DFT results

indium disilicate [C2/m], In/Si site exchange, charge: 0 by DFT-r2SCAN → antisite pair formation energy (nearby sites) 4.41 eV
PtSe [P42/mmc], Pt and Se on each other's sites, charge: 0 by DFT-r2SCAN → antisite pair formation energy (nearby sites) 2.88 eV
LaYPd2Ga2 [P-3m1], La/Y site exchange, charge: 0 by DFT-r2SCAN → antisite pair formation energy (nearby sites) 0.16 eV
Y3Ni6Al2 [Im-3m], Al and Ni on each other's sites, charge: 0 by DFT-r2SCAN → antisite pair formation energy (nearby sites) 1.10 eV
Ti3Rh5 [Pbam], Rh/Ti site exchange, charge: 0 by DFT-r2SCAN → antisite pair formation energy (nearby sites) 1.95 eV
ScCu4Sn [F-43m], Sc/Sn site exchange, charge: 0 by DFT-r2SCAN → antisite pair formation energy (nearby sites) 0.25 eV
Bi6TeO12 [R-3], Bi/Te site exchange, charge: 0 by DFT-r2SCAN → antisite pair formation energy (nearby sites) 1.61 eV
Ni2In3 [P-3m1], In/Ni site exchange, charge: 0 by DFT-r2SCAN → antisite pair formation energy (nearby sites) 2.18 eV